Calculated properties

Ga3InSTe3 (space group P3m1, no. 156), In(i)^× defect, 32-atom supercell, referenced to the pure elements by DFT (LDA) (remark: doubtful: it includes the strain energy of another functional's geometry) => formation energy 0.47 eV
Mo3Pd13 (space group Amm2, no. 38), V(Mo)^× defect (next to 1 Mo and 11 Pd), Mo-rich limit, 32-atom supercell by DFT-HSE06 (remark: doubtful: it includes the strain energy of another functional's geometry) => formation energy 1.48 eV
As2In6PSb3 (space group Cm, no. 8), As(i)^× defect, 24-atom supercell, referenced to the pure elements by DFT-PBEsol (remark: doubtful: it relaxed to a cell whose proportions differ from the given one's by over 8%) => formation energy 1.91 eV
V6SiC3 (space group P21/m), neutral V-on-Si antisite, 40-atom cell, from the pure elements by PET-MAD-S 1.6 (machine-learned potential) => formation energy 2.24 eV